Simulation summary

Q: What does r2SCAN give for tetragonal Mg-La-Sn compound MgLa2Sn9 (space group P4/mmm)?
A: The unit cell dimension a is 4.778 Å and the unit cell dimension c is 14.16 Å.

Task: estimate the HSE06 result for a 2D slab of hexagonal tungsten(IV) telluride (space group P-6m2) (3-layer slab).
Answer: IP 5.0 eV